First-principles data

Calculations on a pair made of a Hf dopant on a Si site and a H interstitial in alpha-quartz silica (charge -1, atom: Si with 4 O at 1.63 to 1.67 Å and 1 H at 1.77 Å, 1.8 Å from the defect) with PBEsol ΔSCF on r²SCAN geometries (remark: such values missed their lab check; the frozen core may make Si's shifts 10 to 20% too large) yield a core-level Si 2p binding-energy shift (relative to the perfect crystal) of -1.82 eV.
With r2SCAN meta-GGA, we obtain for an O atom (bonded to 1 In and 2 Ga; 3.21 Å from the defect) at interstitial H (charge -1; as a hydroxyl; nearest metals Zn at 2.2 Å, Zn at 2.4 Å, In at 2.8 Å, Ga at 2.9 Å and Zn at 3.1 Å) in amorphous InGaZnO4 (remark: such values missed their lab check; a learned potential made the glass; metals trap two of the electrons, and in HSE06 such forms are almost never as stable as charge +1; includes a lasting rearrangement of the glass) a quadrupole coupling C_Q of ¹⁷O of 6.14 MHz and a field-gradient asymmetry η of 0.27.